a single Si adatom on Ru(0001) by transition-state theory on PBEsol with r2SCAN+rVV10's prefactor (remark: the same calculation in r2SCAN+rVV10 missed its lab check on barriers) -> rate per path of hopping in the easiest direction (25 °C) 9.3e+06 s⁻¹, rate per path of hopping in the easiest direction (100 °C) 1.4e+08 s⁻¹, rate per path of hopping in the easiest direction (250 °C) 2.8e+09 s⁻¹, rate per path of hopping in the easiest direction (400 °C) 1.5e+10 s⁻¹
F_1 on Cu(100) by transition-state theory on r2SCAN+rVV10 (remark: this method missed its lab check on barriers; only a scale, as the barrier is under 3 kT) -> rate per path of hopping in the easiest direction (25 °C) 1.1e+12 s⁻¹, rate per path of hopping in the easiest direction (100 °C) 1.3e+12 s⁻¹, rate per path of hopping in the easiest direction (250 °C) 1.5e+12 s⁻¹, rate per path of hopping in the easiest direction (400 °C) 1.7e+12 s⁻¹
isolated Cu adatom on 2 ML of pseudomorphic Pd on Mo(110) by transition-state theory on PBEsol with r2SCAN+rVV10's prefactor (remark: not checked against measurements; the adatom is partly embedded, or the surface buckles under it; probably depends on the cell's size; the added element's arrangement is assumed) -> rate per path of hopping in the easiest direction (25 °C) 2700 s⁻¹, rate per path of hopping in the easiest direction (100 °C) 180000 s⁻¹, rate per path of hopping in the easiest direction (250 °C) 2.3e+07 s⁻¹, rate per path of hopping in the easiest direction (400 °C) 3.3e+08 s⁻¹